DFT results

Task: estimate the rev-vdW-DF2 on r²SCAN+rVV10 geometries result for one CO molecule in hydrogenated amorphous silicon carbon nitride (SiCN:H) with 39 at.% H (model composition Si36N22C28H54) (lowest-energy site in one cell, centered 2.78 Å from the nearest atom of the pristine glass, shortest contact C–H 2.69 Å) (remark: not checked against measurements; the glass is a bond-switching model; for the intact gas, which may also react with the glass).
Answer: gas insertion energy E_ins (w.r.t. the free gas, negative for binding) -0.29 eV

Task: estimate the LAK on r²SCAN geometries result for an H atom (neighbours Zn at 1.74 Å (which has 3 O), Zn at 1.76 Å (4 O); nearest O at 2.39 and 2.49 Å) with the most spin in its sphere at interstitial H (charge 0; as H on metal; nearest metals Zn at 1.7 Å, Zn at 1.8 Å, In at 3.0 Å, Zn at 3.1 Å and Ga at 3.5 Å) in underdense amorphous InGaZnO4 of density 5.24 g/cm³ (remark: a learned potential made the glass; the structure isn't a minimum in HSE06; this form is never the stable one in HSE06).
Answer: isotropic ¹H HFCC 718 MHz, smallest-magnitude eigenvalue of the ¹H hyperfine matrix 716 MHz, second-strongest principal hyperfine coupling to the hydrogen-1 nucleus 717 MHz and largest-magnitude principal value of the ¹H hyperfine tensor 720 MHz

Task: estimate the HSE06 hybrid DFT result for Na at the Ga position in alpha-GaN (charge -1, spin 1/2, about Cs symmetry, nucleus: Ga with 4 N at 1.94 to 1.96 Å, 3.44 Å from the atom with the most spin, mean of 2 alike) (remark: the isotropic part lacks core polarization).
Answer: gallium-69 hyperfine parameter along the principal axis of weakest coupling -3.71 MHz, middle principal value of A(⁶⁹Ga) by magnitude -4.78 MHz and ⁶⁹Ga A-tensor eigenvalue of largest magnitude -5.22 MHz

Task: estimate the r²SCAN+rVV10 result for a 6-atom Au cluster on bare Si(100), with buckled dimers (p(2×2)) (lowest flat-lying form).
Answer: min. d(Au–Au), intracluster 2.71 angstrom, shortest bond length to surface Si 2.33 angstrom, net atomic charge summed over the cluster, Bader method -2.54 e, net spin magnetisation of the cluster by Hirshfeld partitioning 0.0 Bohr magnetons and E_adh (vs. isolated cluster at its as-adsorbed geometry, positive if bound) 12.27 eV

Q: What does r²SCAN with HSE06 band edges give for Y at the Nb position in B-Nb2O5 (μi = μi(pure element) for every species) (remark: not checked against measurements)?
A: The formation energy (EF = Eg/2) is 0.96 eV and the q minimizing the formation energy E_f(q) at EF = Eg/2 above the VBM is -2 e.

Q: What does r²SCAN+rVV10//rev-vdW-DF2 give for the reaction Ir(EtCp)(chd)* → Ir(cyclo[CH2CHCHCHCHCH])(EtCp)* + H* on Ir(111) (chd: 1,3-cyclohexadiene) (remark: the same calculation in rev-vdW-DF2 missed its lab check)?
A: The reaction barrier measured from the adsorbed reactant is 0.67 eV and the energy of the activated complex relative to the reactant in the gas phase is -1.04 eV.

Q: What does r²SCAN + a Boltzmann size-effect model give for Ti2InC (P63/mmc) ((11-20)-oriented single crystal, current direction [1-100], completely diffuse boundary scattering at the surfaces) (remark: not checked against measurements; its bulk resistivity comes from a calculation that missed its lab check)?
A: The 295 K resistivity of a square nanowire, 5 nm × 5 nm cross-section is 22.9 μΩ-cm, the 295 K resistivity of a square nanowire, 10 nm × 10 nm cross-section is 16.2 μΩ-cm and the 295 K resistivity of a square nanowire, 20 nm × 20 nm cross-section is 12.6 μΩ-cm.

Q: What does r2SCAN meta-GGA give for a regular Si-Si bond with added 2 H near the interface of nitrided SiO2 on Si(001) (1.2 angstroms inside the silicon from interface 1) (remark: one site in one model; a metastable level in HSE06; the same calculation in HSE06 missed its lab check)?
A: The thermodynamic transition level ε(+2/+1) relative to the Si valence band maximum is 0.34 eV.

Task: estimate the DD-RSH-CAM result for a Si interstitial in rhombohedral MoS2.
Answer: Si–S nearest-neighbour bond length for charge 0 2.17 angstrom

Task: estimate the PBE0-D3(BJ)//ωB97X-D3(BJ) result for the gas-phase ion-pair formation e⁻ + InMe3(NMe3) → InMe3⁻ + NMe3⁺ + e⁻ (remark: not checked against measurements).
Answer: reaction threshold energy from thermochemistry at 0 K 8.09 eV

Q: What does ωB97M-V/SMD//B3LYP-D4 give for the second intermediate in the aqueous cleavage of the Ge-Si bond of GeH(SiH3)F-SiH3 (a cluster model of SiGe) by water (3 further explicit waters, in pure water, associative path; at this point: with the bond broken and a new group on the center)?
A: The charge of the central Ge in Knizia's intrinsic atomic orbital scheme is 1.05 e, the intrinsic atomic orbital (IAO) charge of the departing silicon is -0.23 e and the Wiberg index of the Ge–O bond just formed is 0.78.

Q: What does transition-state theory on r²SCAN+rVV10 give for the reaction [C4H9S]* + MoOCl4 → Cl* + [C4H9S]MoOCl3 at a full inhibitor layer of butanethiol (bound by BuSH → C4H9S* + ½ H2; 5.6 per nm²) on bare TiN(100) (1.78 nm² cell, gas at 10 Pa) (remark: not checked against measurements; from a constrained structure, not a true saddle; its electronic state is in doubt; the adsorbed precursor is ionized, so this holds only at about one per cell; the products lie above the transition state; the reference layer relaxed to a lower form; the top may be a constrained point on the way into the layer; with estimated vibrations)?
A: The Arrhenius activation energy of the reaction from the adsorbed state at 400 °C is 1.80 eV, the log10 A (s⁻¹), reaction from the adsorbed state, 400 °C is 10.9 and the base-10 logarithm of the unimolecular rate constant from the adsorbed state in s⁻¹ at 400 °C is -2.6.

Task: estimate the HSE06 + Boltzmann transport with a constant mean free path result for A15 Mo3Al (structure optimized with r2SCAN) (remark: not checked against measurements).
Answer: [ρ(B) − ρ(0)]/ρ(0) (orbital, B ⊥ J, mean of three axes, Bλ = 100 T nm) 1.6 %, [ρ(B) − ρ(0)]/ρ(0) (orbital, B ⊥ J, mean of three axes, Bλ = 1000 T nm) 33 %, longitudinal orbital MR ratio [ρ(B) − ρ(0)]/ρ(0) at Bℓ = 100 T nm, three-axis mean 0.46 % and longitudinal orbital MR ratio [ρ(B) − ρ(0)]/ρ(0) at Bℓ = 1000 T nm, three-axis mean 3.6 %

Task: estimate the r²SCAN ΔSCF on r²SCAN+rVV10 geometries result for a Ru atom (in C8H10O2Ru; bonded to 6 C, and to O of the surface) of the adsorbed product of the step Ru(dmbd)(CO)3 → Ru(dmbd)(CO)2* + CO (dmbd = 2,3-dimethylbutadiene) on hydroxylated α-Al2O3(0001) surface with 15.3 bridging OH groups per nm² (surface coverage 0.73 nm⁻²) (remark: its lab check passed, but had no case like this; its calibration, in a metal, may not carry over; the product may have lower forms; less sure for a transition metal in a compound).
Answer: Ru 3d5/2 XPS peak position on a binding-energy scale zeroed at the adsorbate-free surface's vacuum level and calibrated with one measured line 285.82 eV

Q: What does r2SCAN meta-GGA give for an O atom (bonded to 2 In and 1 Ga; 3.03 Å from the defect) at interstitial H (charge +1; as a hydroxyl; nearest metals Ga at 2.5 Å, In at 2.6 Å, In at 2.6 Å, In at 2.9 Å and In at 2.9 Å) in amorphous indium gallium oxide with an atomic In:Ga ratio of 1:2 (remark: not checked against measurements; a learned potential made the glass; includes a lasting rearrangement of the glass; without the cell's charged background, about 0.2 eV higher per unit of positive charge; with the core hole its sign may differ)?
A: The initial-state O 1s binding energy relative to the average for oxygen in the defect-free film is 0.36 eV and the initial-state O 1s core-level shift (CLS) from the same atom's binding energy in the pristine structure is 0.13 eV.

Task: estimate the DFT (PBEsol) result for Al_Mo–V_Mo defect complex in Al8Mo3 (C2/m) (lattice parameter β = 101 deg) (remark: the same calculation in r2SCAN missed its lab check on diffusion in compounds; a lower path may exist; the path runs obliquely to this direction).
Answer: Em along c 5.32 eV, activation energy for diffusion along c (formation + migration), stoichiometric crystal at 300 °C 8.54 eV and diffusion barrier along [001] with the lowest metastable state along the pathway as the energy zero 4.75 eV

Task: estimate the r2SCAN meta-GGA result for a Zn atom (bonded to 4 O; 2.75 Å from the defect) at an O vacancy holding one H (charge -1; as H on metal; the missing O was bonded to 1 Ga and 2 Zn; nearest metals Zn at 2.0 Å, Zn at 2.0 Å, Ga at 2.1 Å, In at 2.6 Å and Ga at 3.3 Å) in amorphous In-Ga-Zn-O (In:Ga:Zn = 5:1:3) (remark: not checked against measurements; a learned potential made the glass; metals trap two of the electrons, and in HSE06 such forms are almost never as stable as charge +1; without the cell's charged background, about 0.2 eV higher per unit of positive charge; with the core hole its sign may differ).
Answer: initial-state Zn 1s binding energy relative to the average for zinc in the defect-free film 0.57 eV and initial-state Zn 1s core-level shift (CLS) from the same atom's binding energy in the pristine structure 0.01 eV

Task: estimate the harmonic transition-state theory on r²SCAN+rVV10//rev-vdW-DF2 result for the reaction Ta(CH3)2* + H* → Ta(CH3)* + CH4* on Al-terminated Al3Ta(110) (remark: the same calculation in rev-vdW-DF2 missed its lab check on barriers).
Answer: log10(k_rev/s⁻¹) at 300 °C, per site at unit coverages 5.6

Task: estimate the r2SCAN meta-GGA result for a N interstitial in B4 ZnO (charge 0, Cs symmetry, local vibrational mode: the 3rd highest of 3, in a phonon gap) (remark: its lab check passed, but had no case like this).
Answer: harmonic vibrational frequency 334 cm-1, ν̃_harm (¹⁴N → ¹⁵N at the defect's N) 331 cm-1 and ω_harm (¹⁶O→¹⁸O, one O at 1.37 Å from defect N) 327 cm-1

Q: What does HSE06-D3(BJ)//r²SCAN+rVV10 give for the reaction [C2H5O]* + HfI4 → I* + [C2H5O]HfI3 at a full inhibitor layer of ethanol (bound by EtOH + OH* → C2H5O* + H2O; 5.9 per nm²) on a-HfO2 (6.7 OH/nm²) (1.19 nm² surface unit cell) (remark: not checked against measurements; one patch of a glass that a learned potential made; other bonds change too)?
A: The ΔE, separated reactants → separated products is -0.09 eV.

Q: What does DFT (PBEsol) give for the [11-2]-oriented open step edge on the (111) face of CoSi2 (fluorite phase, average over 8-coordinate Si atoms (bond cutoff 2.76 Å) on the unreconstructed (132) vicinal surface, steps one trilayer high, 7.5 Å wide terraces capped by a full Si–Co–Si trilayer, edge termination favoured by PBEsol at midpoint chemical potentials, Si-rich by 1 atom per repeat compared with crystal and terraces, with minimum coordination 5 at Si)?
A: The outward displacement from the bulk position normal to the vicinal surface is 0.03 angstrom and the mean signed deviation of bond lengths from their bulk values is -0.1 %.

Task: estimate the rev-vdW-DF2 result for the reaction Mo((CH3)3CN)(NH)* → Mo((CH3)3CNH)N* on Mo/N-terminated β-Mo2N(001).
Answer: breaking N-H bond distance at the TS 1.22 angstrom, N-H separation at the saddle point for the nascent bond 1.45 angstrom, modulus of the imaginary harmonic frequency of the transition structure on a rigid slab 1285 cm-1, net Bader charge on the adsorbate in the activated complex -0.92 e and ZPE difference between transition state and initial state -0.13 eV

Task: estimate the DD-r²SCAN result for substitutional vanadium in cubic diamond (C) (lowest formation energy configuration for each q).
Answer: ΔV_rel (q = -1, EF = EV) 11.4 Å^3, V_rel (q = -1, EF = CBM) 10.5 Å^3, rate of change of the formation energy with equibiaxial tensile strain in (001), charge -1, Fermi level at the top of the valence band -594 meV/% and dE^f/dε under [110] uniaxial tension, charge state -1, EF = EV -294 meV/%

Q: What does r²SCAN + dilute-defect thermodynamics with r²SCAN vibrations give for Zr_Al–Al_i defect pair in ZrAl (Cmcm) (minimum-energy arrangement from the configurations searched) (remark: not checked against measurements; uses lower magnetic states in which it wasn't relaxed)?
A: The base-10 logarithm of the equilibrium number of defects per lattice site at 400 °C in the stoichiometric compound is -25.5, the log10 of the equilibrium defect concentration per lattice site at 400 °C with 0.2 at.% excess Al is -29.2 and the log10 of the equilibrium defect concentration per lattice site at 400 °C with 0.2 at.% excess Zr is -21.9.